Calculated properties

r²SCAN+U shifted to the HSE06 gap predicts that In2TiF6 (P-3m1) has a direct absorption edge (α = 1 μm⁻¹) of 3.55 eV, a computed absorption onset relative to the band gap of 0.00 eV, a direct absorption edge (α = 10 μm⁻¹) of 3.59 eV, a direct optical absorption coefficient α at λ = 589 nm of 0.00 per μm and an ideal solar cell efficiency for a 0.5 μm thick absorber with direct absorption only of 1.1 %. r²SCAN+U shifted to the HSE06 gap gives Cs2MnW3O12 (R-3m) a direct absorption edge (α = 1 μm⁻¹) of 3.14 eV, a computed absorption onset relative to the band gap of 0.33 eV, a direct absorption edge (α = 10 μm⁻¹) of 3.45 eV, a direct optical absorption coefficient α at λ = 589 nm of 0.00 per μm and an ideal solar cell efficiency for a 0.5 μm thick absorber with direct absorption only of 2.9 %. r²SCAN shifted to the HSE06 gap gives wolframite-type scandium niobate a direct absorption edge (α = 1 μm⁻¹) of 5.22 eV, a computed absorption onset relative to the band gap of 0.09 eV, a direct absorption edge (α = 10 μm⁻¹) of 5.45 eV, a direct optical absorption coefficient α at λ = 589 nm of 0.00 per μm and an ideal solar cell efficiency for a 0.5 μm thick absorber with direct absorption only of 0.0 %. r²SCAN+rVV10 shifted to the HSE06 gap predicts that Cs3K3CaBr8 (R-3m) has a direct absorption edge (α = 1 μm⁻¹) of 5.60 eV, a computed absorption onset relative to the band gap of 0.02 eV, a direct absorption edge (α = 10 μm⁻¹) of 6.46 eV, a direct optical absorption coefficient α at λ = 589 nm of 0.00 per μm and an ideal solar cell efficiency for a 0.5 μm thick absorber with direct absorption only of 0.0 %. r²SCAN shifted to the HSE06 gap predicts that TlAgSnF6 (P312) has a direct absorption edge (α = 1 μm⁻¹) of 5.27 eV, a computed absorption onset relative to the band gap of 0.63 eV, a direct absorption edge (α = 10 μm⁻¹) of 6.50 eV, a direct optical absorption coefficient α at λ = 589 nm of 0.00 per μm and an ideal solar cell efficiency for a 0.5 μm thick absorber with direct absorption only of 0.0 %. r²SCAN shifted to the HSE06 gap predicts that hexagonal tungsten bronze-type aluminum fluoride has a direct absorption edge (α = 1 μm⁻¹) of 10.91 eV, a computed absorption onset relative to the band gap of 0.65 eV, a direct absorption edge (α = 10 μm⁻¹) of 11.28 eV, a direct optical absorption coefficient α at λ = 589 nm of 0.00 per μm and an ideal solar cell efficiency for a 0.5 μm thick absorber with direct absorption only of 0.0 %. r²SCAN+U+rVV10 shifted to the HSE06 gap predicts that C14H28CoNa2O20 (P-1) has a direct absorption edge (α = 1 μm⁻¹) of 3.73 eV, a computed absorption onset relative to the band gap of 0.06 eV, a direct absorption edge (α = 10 μm⁻¹) of 3.74 eV, a direct optical absorption coefficient α at λ = 589 nm of 0.00 per μm and an ideal solar cell efficiency for a 0.5 μm thick absorber with direct absorption only of 0.5 %. r²SCAN+rVV10 shifted to the HSE06 gap predicts that C13H15FO2 (P-1) has a direct absorption edge (α = 1 μm⁻¹) of 5.60 eV, a computed absorption onset relative to the band gap of 0.08 eV, a direct absorption edge (α = 10 μm⁻¹) of 5.64 eV, a direct optical absorption coefficient α at λ = 589 nm of 0.00 per μm and an ideal solar cell efficiency for a 0.5 μm thick absorber with direct absorption only of 0.0 %. r²SCAN+rVV10 shifted to the HSE06 gap predicts that C18H20N2S2 (P-1) has a direct absorption edge (α = 1 μm⁻¹) of 3.76 eV, a computed absorption onset relative to the band gap of 0.21 eV, a direct absorption edge (α = 10 μm⁻¹) of 3.81 eV, a direct optical absorption coefficient α at λ = 589 nm of 0.00 per μm and an ideal solar cell efficiency for a 0.5 μm thick absorber with direct absorption only of 0.3 %. r²SCAN+rVV10 shifted to the HSE06 gap gives CsRb2Bi2Br9 (P-3m1) a direct absorption edge (α = 1 μm⁻¹) of 3.16 eV, a computed absorption onset relative to the band gap of 0.06 eV, a direct absorption edge (α = 10 μm⁻¹) of 3.49 eV, a direct optical absorption coefficient α at λ = 589 nm of 0.00 per μm and an ideal solar cell efficiency for a 0.5 μm thick absorber with direct absorption only of 2.9 %. r²SCAN+rVV10 shifted to the HSE06 gap predicts that USn2F8 (C2/m) has a direct absorption edge (α = 1 μm⁻¹) of 3.64 eV, a computed absorption onset relative to the band gap of 0.12 eV, a direct absorption edge (α = 10 μm⁻¹) of 6.37 eV, a direct optical absorption coefficient α at λ = 589 nm of 0.00 per μm and an ideal solar cell efficiency for a 0.5 μm thick absorber with direct absorption only of 0.5 %. r²SCAN shifted to the HSE06 gap predicts that Cs3CaSn2F9 (P-3m1) has a direct absorption edge (α = 1 μm⁻¹) of 4.32 eV, a computed absorption onset relative to the band gap of 0.21 eV, a direct absorption edge (α = 10 μm⁻¹) of 4.35 eV, a direct optical absorption coefficient α at λ = 589 nm of 0.00 per μm and an ideal solar cell efficiency for a 0.5 μm thick absorber with direct absorption only of 0.0 %. r²SCAN+rVV10 shifted to the HSE06 gap gives Ac2CdCl8 (C2/m) a direct absorption edge (α = 1 μm⁻¹) of 5.19 eV, a computed absorption onset relative to the band gap of 0.10 eV, a direct absorption edge (α = 10 μm⁻¹) of 6.07 eV, a direct optical absorption coefficient α at λ = 589 nm of 0.00 per μm and an ideal solar cell efficiency for a 0.5 μm thick absorber with direct absorption only of 0.0 %. r²SCAN shifted to the HSE06 gap predicts that LaBiO3 (R-3) has a direct absorption edge (α = 1 μm⁻¹) of 4.41 eV, a computed absorption onset relative to the band gap of 0.32 eV, a direct absorption edge (α = 10 μm⁻¹) of 4.85 eV, a direct optical absorption coefficient α at λ = 589 nm of 0.00 per μm and an ideal solar cell efficiency for a 0.5 μm thick absorber with direct absorption only of 0.0 %. r²SCAN shifted to the HSE06 gap gives RaSc2F8 (C2) a direct absorption edge (α = 1 μm⁻¹) of 9.00 eV, a computed absorption onset relative to the band gap of 0.10 eV, a direct absorption edge (α = 10 μm⁻¹) of 9.28 eV, a direct optical absorption coefficient α at λ = 589 nm of 0.00 per μm and an ideal solar cell efficiency for a 0.5 μm thick absorber with direct absorption only of 0.0 %. r²SCAN+rVV10 shifted to the HSE06 gap gives Cs3NaBe2Cl8 (P-3m1) a direct absorption edge (α = 1 μm⁻¹) of 7.08 eV, a computed absorption onset relative to the band gap of 0.20 eV, a direct absorption edge (α = 10 μm⁻¹) of 7.84 eV, a direct optical absorption coefficient α at λ = 589 nm of 0.00 per μm and an ideal solar cell efficiency for a 0.5 μm thick absorber with direct absorption only of 0.0 %. r²SCAN shifted to the HSE06 gap gives CsNaThO3 (P21/m) a direct absorption edge (α = 1 μm⁻¹) of 4.93 eV, a computed absorption onset relative to the band gap of 0.63 eV, a direct absorption edge (α = 10 μm⁻¹) of 5.37 eV, a direct optical absorption coefficient α at λ = 589 nm of 0.00 per μm and an ideal solar cell efficiency for a 0.5 μm thick absorber with direct absorption only of 0.0 %. r²SCAN+U shifted to the HSE06 gap predicts that KAg2FeV2O8 (P-3) has a direct absorption edge (α = 1 μm⁻¹) of 3.29 eV, a computed absorption onset relative to the band gap of 0.13 eV, a direct absorption edge (α = 10 μm⁻¹) of 3.41 eV, a direct optical absorption coefficient α at λ = 589 nm of 0.00 per μm and an ideal solar cell efficiency for a 0.5 μm thick absorber with direct absorption only of 2.3 %. r²SCAN shifted to the HSE06 gap gives MgAlO(AsO4) (C2/c) a direct absorption edge (α = 1 μm⁻¹) of 4.78 eV, a computed absorption onset relative to the band gap of 0.27 eV, a direct absorption edge (α = 10 μm⁻¹) of 6.36 eV, a direct optical absorption coefficient α at λ = 589 nm of 0.00 per μm and an ideal solar cell efficiency for a 0.5 μm thick absorber with direct absorption only of 0.0 %. r²SCAN+rVV10 shifted to the HSE06 gap predicts that C2H8NO6P (P21/c) has a direct absorption edge (α = 1 μm⁻¹) of 7.21 eV, a computed absorption onset relative to the band gap of 0.06 eV, a direct absorption edge (α = 10 μm⁻¹) of 8.33 eV, a direct optical absorption coefficient α at λ = 589 nm of 0.00 per μm and an ideal solar cell efficiency for a 0.5 μm thick absorber with direct absorption only of 0.0 %. r²SCAN shifted to the HSE06 gap predicts that Y7O6F9 (C2) has a direct absorption edge (α = 1 μm⁻¹) of 7.09 eV, a computed absorption onset relative to the band gap of 0.49 eV, a direct absorption edge (α = 10 μm⁻¹) of 7.62 eV, a direct optical absorption coefficient α at λ = 589 nm of 0.00 per μm and an ideal solar cell efficiency for a 0.5 μm thick absorber with direct absorption only of 0.0 %. r²SCAN+rVV10 shifted to the HSE06 gap gives SiSCl (P-1) a direct absorption edge (α = 1 μm⁻¹) of 4.35 eV, a computed absorption onset relative to the band gap of 0.96 eV, a direct absorption edge (α = 10 μm⁻¹) of 5.21 eV, a direct optical absorption coefficient α at λ = 589 nm of 0.00 per μm and an ideal solar cell efficiency for a 0.5 μm thick absorber with direct absorption only of 0.0 %. r²SCAN+rVV10 shifted to the HSE06 gap predicts that C18H32O22Y2 (P-1) has a direct absorption edge (α = 1 μm⁻¹) of 3.40 eV, a computed absorption onset relative to the band gap of 0.01 eV, a direct absorption edge (α = 10 μm⁻¹) of 3.68 eV, a direct optical absorption coefficient α at λ = 589 nm of 0.00 per μm and an ideal solar cell efficiency for a 0.5 μm thick absorber with direct absorption only of 1.5 %. r²SCAN shifted to the HSE06 gap predicts that Ba2CuTeO6 (I4/mmm) has a direct absorption edge (α = 1 μm⁻¹) of 3.14 eV, a computed absorption onset relative to the band gap of 0.18 eV, a direct absorption edge (α = 10 μm⁻¹) of 3.23 eV, a direct optical absorption coefficient α at λ = 589 nm of 0.00 per μm and an ideal solar cell efficiency for a 0.5 μm thick absorber with direct absorption only of 3.0 %.